Computed values

Q: What does DFT-r2SCAN give for Ti2O(PO4)2 (P-1)?
A: The Ti RMS displacement per axis at 298 K is 0.087 angstrom, the P RMS displacement per axis at 298 K is 0.085 angstrom and the O RMS displacement per axis at 298 K is 0.113 angstrom.

Task: estimate the r²SCAN+rVV10 result for CdZnTe2 (R3m).
Answer: Cd RMS displacement per axis at 298 K 0.155 angstrom, Zn RMS displacement per axis at 298 K 0.138 angstrom and Te RMS displacement per axis at 298 K 0.128 angstrom

Q: What does r²SCAN+rVV10 give for AlGaMgSe₃Te (No. 1)?
A: The Mg RMS displacement per axis at 298 K is 0.124 angstrom, the Ga RMS displacement per axis at 298 K is 0.108 angstrom, the Al RMS displacement per axis at 298 K is 0.110 angstrom, the Te RMS displacement per axis at 298 K is 0.110 angstrom and the Se RMS displacement per axis at 298 K is 0.110 angstrom.

Task: estimate the DFT-r2SCAN result for Ag₂BaGeS₄ (No. 23).
Answer: Ag RMS displacement per axis at 298 K 0.168 angstrom, Ba RMS displacement per axis at 298 K 0.116 angstrom, Ge RMS displacement per axis at 298 K 0.098 angstrom and S RMS displacement per axis at 298 K 0.113 angstrom

Task: estimate the r²SCAN+rVV10 result for RhF4 (P21/c).
Answer: Rh RMS displacement per axis at 298 K 0.084 angstrom and F RMS displacement per axis at 298 K 0.118 angstrom

Q: What does DFT-r2SCAN give for As₄Ga₄SZn (No. 160)?
A: The Zn RMS displacement per axis at 298 K is 0.108 angstrom, the Ga RMS displacement per axis at 298 K is 0.094 angstrom, the As RMS displacement per axis at 298 K is 0.088 angstrom and the S RMS displacement per axis at 298 K is 0.091 angstrom.

Task: estimate the DFT-r2SCAN result for Cu₂GeS₂Se₂Zn (No. 42).
Answer: Cu RMS displacement per axis at 298 K 0.123 angstrom, Zn RMS displacement per axis at 298 K 0.110 angstrom, Ge RMS displacement per axis at 298 K 0.087 angstrom, Se RMS displacement per axis at 298 K 0.094 angstrom and S RMS displacement per axis at 298 K 0.093 angstrom

Task: estimate the r²SCAN+rVV10 result for Zn2Sn2Sb3As (C2).
Answer: Zn RMS displacement per axis at 298 K 0.122 angstrom, Sn RMS displacement per axis at 298 K 0.107 angstrom, Sb RMS displacement per axis at 298 K 0.106 angstrom and As RMS displacement per axis at 298 K 0.104 angstrom

Task: estimate the r²SCAN+rVV10 result for InSbSe (No. 8).
Answer: In RMS displacement per axis at 298 K 0.125 angstrom, Sb RMS displacement per axis at 298 K 0.116 angstrom and Se RMS displacement per axis at 298 K 0.126 angstrom

Q: What does DFT-r2SCAN give for CdCu₂S₂Se₂Si (No. 42)?
A: The Cu RMS displacement per axis at 298 K is 0.132 angstrom, the Cd RMS displacement per axis at 298 K is 0.126 angstrom, the Si RMS displacement per axis at 298 K is 0.088 angstrom, the Se RMS displacement per axis at 298 K is 0.099 angstrom and the S RMS displacement per axis at 298 K is 0.098 angstrom.

Q: What does r²SCAN+rVV10 give for ordered Mg₀.₅Hg₀.₅Se (No. 31)?
A: The Mg RMS displacement per axis at 298 K is 0.136 angstrom, the Hg RMS displacement per axis at 298 K is 0.199 angstrom and the Se RMS displacement per axis at 298 K is 0.139 angstrom.

Q: What does DFT-r2SCAN give for CuF₆GaRb (No. 5)?
A: The Rb RMS displacement per axis at 298 K is 0.144 angstrom, the Cu RMS displacement per axis at 298 K is 0.119 angstrom, the Ga RMS displacement per axis at 298 K is 0.114 angstrom and the F RMS displacement per axis at 298 K is 0.148 angstrom.

Task: estimate the r²SCAN+rVV10 result for AlBiSe₅Sr₂ (No. 36).
Answer: Sr RMS displacement per axis at 298 K 0.115 angstrom, Bi RMS displacement per axis at 298 K 0.103 angstrom, Al RMS displacement per axis at 298 K 0.102 angstrom and Se RMS displacement per axis at 298 K 0.105 angstrom

Q: What does DFT-r2SCAN give for CdS₃Zn₂ (No. 9)?
A: The Cd RMS displacement per axis at 298 K is 0.118 angstrom, the Zn RMS displacement per axis at 298 K is 0.108 angstrom and the S RMS displacement per axis at 298 K is 0.097 angstrom.

Q: What does DFT-r2SCAN give for AuGeP (No. 5)?
A: The Au RMS displacement per axis at 298 K is 0.076 angstrom, the Ge RMS displacement per axis at 298 K is 0.078 angstrom and the P RMS displacement per axis at 298 K is 0.075 angstrom.

Q: What does r²SCAN+U give for FeO₄Os (No. 109)?
A: The Fe RMS displacement per axis at 298 K is 0.065 angstrom, the Os RMS displacement per axis at 298 K is 0.049 angstrom and the O RMS displacement per axis at 298 K is 0.071 angstrom.